First-principles data

Within r2SCAN, rhombohedral ScSnO2 [R-3m, #166] is found to have a reflectance (λ = 450 nm) of 59 %, a reflectance (λ = 550 nm) of 68 %, a reflectance (λ = 633 nm) of 69 % and a reflectance (λ = 650 nm) of 69 %. Rb4PaNp3Te8 [R-3m] was studied in r2SCAN+rVV10, where its Rb 4p orbital occupancy per atom equals 6.0, its occupied Rb 4p band centre relative to E_F equals -12.63 eV, its Pa 6d orbital occupancy per atom equals 2.4, its Pa 5f orbital occupancy per atom equals 1.9, its occupied Pa 5f band centre relative to E_F equals -0.77 eV and its Np 6d orbital occupancy per atom equals 2.0. Within r2SCAN+U, triclinic Y2CuGe4O12 [P-1, #2] is found to have a Curie–Weiss θ of -0.75 K. monoclinic K2PbCeBr8 [P2/m, #10] was studied in r2SCAN+rVV10, where its average volume of potassium atoms by Bader partitioning equals 22.0 Å^3, its average volume of lead atoms by Bader partitioning equals 26.1 Å^3, its average volume of cerium atoms by Bader partitioning equals 18.9 Å^3 and its average volume of bromine atoms by Bader partitioning equals 43.5 Å^3. Within r2SCAN, orthorhombic V2RhGa [Pmmn, #59] is found to have a maximum sphere-projected spin moment of 1.19 Bohr magnetons and an energy of the lowest competing magnetic order relative to the lowest altermagnetic order of -4.4 meV per magnetic atom. Within r2SCAN, tetragonal Ni3ZnGa2 [P4/mmm, #123] is found to have an E_form of -0.34 eV/atom. monoclinic Ba5Rh2Zn5 [C2/m, #12] was studied in r2SCAN, where its λ at the reflectance dip equals 480 nm and its reflectivity at the dip wavelength equals 50 %. monoclinic CsKTl2Br4 [P2/m, #10] was studied in r2SCAN+rVV10 shifted to the HSE06 gap, where its 589 nm index of refraction with vibration direction approximately normal to (100) equals 1.92, its RI at 589 nm (along b) equals 1.93 and its n (λ = 589 nm, E at 6° to c) equals 1.93. gruzdevite (Cu6Hg3Sb4S12) was studied in r2SCAN, where its E_form equals -0.29 eV/atom. Within r2SCAN+rVV10, monoclinic Sr2YScSe4 [P2/m, #10] is found to have a compression modulus of 65 GPa. Within HSE06, CaAuSb [P63mc] is found to have a calculated band-gap energy (incl. SOC) of 0.00 eV. Within r2SCAN+rVV10, tetragonal Cs2TlCu2Cl7 [I4/mmm, #139] is found to have an E_form of -1.40 eV/atom. Within r2SCAN+U+rVV10, Zn2CoBr6 [Ibam] is found to have a Zn 3d orbital occupancy per atom of 10, an occupied Zn 3d band center relative to the valence band maximum of -5.49 eV, a Co 3d orbital occupancy per atom of 7.3, an occupied Co 3d band center relative to the valence band maximum of -3.08 eV, a Br 4p orbital occupancy per atom of 5.6 and an occupied Br 4p band center relative to the valence band maximum of -1.51 eV. CaCr2Al10 [P4/nmm] was studied in r2SCAN, where its C11 equals 158 GPa, its C12 equals 52.0 GPa, its C13 equals 40.9 GPa, its C33 equals 168 GPa, its C44 equals 61.3 GPa and its C66 equals 69.3 GPa. Within r2SCAN, monoclinic Ba2Ag2In3 [C2/m, #12] is found to have an average volume of barium atoms by Bader partitioning of 30.7 Å^3, an average volume of silver atoms by Bader partitioning of 26.6 Å^3 and an average volume of indium atoms by Bader partitioning of 30.9 Å^3. tetragonal BaMg4Ag2 [P4_2/mnm, #136] was studied in r2SCAN, where its colour parameter L* equals 88, its a* equals -3, its CIELAB b* equals -1 and its metric chroma C*_ab equals 3.